DFT results

When the initial uptake of (1,3-cyclohexadiene)(p-cymene)ruthenium after the inhibitor acetic acid (100 Pa; a full layer wherever it stays) on bare Ru(0001) versus amorphous SiO2 with 4.1 OH per nm² (precursor at 10 Pa) is calculated with transition-state theory on rev-vdW-DF2//r2SCAN+rVV10 (no better than guessing on published processes) (remark: this method missed its lab check on sticking probabilities; first steps on ideal surfaces, not a film's selectivity; one patch of a glass that a learned potential made; the limits are for a further step that takes 1 s or no time; the slab has a lower form; this approach missed its lab check on selectivity; uptake on Ru(0001) is rough; uptake on SiO2 may be too low), the lower estimate of log10 of the relative uptake rate, Ru(0001) vs. SiO₂, at T = 150 °C is -15.8 and the upper bound of log_10(r_Ru(0001)/r_SiO₂), r = uptake rate, at 150 °C is -3.9.